DFT results

HSE06 (partly with r²SCAN force constants) + T-matrix and Boltzmann transport predicts that Ta substituting for C (Ta_{C}) in 4H-silicon carbide (4H, C(k) site, q = +1, off-center Ta, no phonon-carrier scattering, orientational average) (remark: the same calculation in r2SCAN missed its lab check on dopants that give free carriers; the defect's scattering is probably a little low; from a small supercell, whose images affect the defect strongly) has a defect density required to reduce the lattice thermal conductivity by 10% at 300 K of 7e+17 per cm³ and a defect density required to reduce the lattice thermal conductivity by 50% at 300 K of 1.6e+19 per cm³.